DFT results

Formula	Symmetry	Method	Mean atomic volume [Å³/atom]
ZrPd2Zn	I4/mmm	PBEsol	16